When monoclinic Y<sub>4</sub>CO<sub>3</sub> in P2/c is calculated with r2SCAN, the electrons per atom (filled shells, Y 4d) is 1.7, the band centre from the Fermi level (filled shells, Y 4d) is -3.98 eV, the electrons per atom (filled shells, C 2p) is 3.3, the band centre from the Fermi level (filled shells, C 2p) is -2.76 eV, the electrons per atom (filled shells, O 2p) is 4.9 and the band centre from the Fermi level (filled shells, O 2p) is -6.30 eV. When orthorhombic K<sub>2</sub>ZnGe<sub>2</sub>O<sub>6</sub> in C222<sub>1</sub> is calculated with r2SCAN, the mean Bader charge (K) is 0.87 e, the mean Bader charge (Zn) is 1.32 e, the mean Bader charge (Ge) is 2.43 e and the mean Bader charge (O) is -1.32 e. When the 193Ir Mössbauer spectrum of Sc6IrPd5 in Cmmm is calculated with r2SCAN, the isomer shift against Ir metal (Ir) is 2.13 mm/s. We ran r2SCAN+rVV10 on monoclinic Sr<sub>2</sub>GeSb<sub>2</sub> in P2<sub>1</sub>/c and found that its formation energy is -0.9 eV per atom. When cubic LaAu<sub>5</sub> in F-43m is calculated with r2SCAN, the permittivity at 633 nm (ε1) is -5.0 and the permittivity at 633 nm (ε2) is 10. When orthorhombic Cs<sub>4</sub>As<sub>3</sub> in Cmcm is calculated with r2SCAN+rVV10, the electron mass (along a) is 2.6 m_e, the electron mass (along c) is 2.9 m_e and the electron mass (along b) is 25 m_e. We ran r2SCAN on Ni4CuGa3 in P4/mmm and found that its calculated band gap is 0.0 eV. When monoclinic Zn<sub>4</sub>MnS<sub>5</sub> in Cm is calculated with r2SCAN, the mean Bader charge (Zn) is 0.97 e, the mean Bader charge (Mn) is 1.22 e and the mean Bader charge (S) is -1.02 e.